## indium vanadate (001)/tin selenide (100) (Pnma) junction
r²SCAN+rVV10 with HSE06 band edges results
valence offset (film less substrate): -2.80 eV
conduction offset (film less substrate): 0.87 eV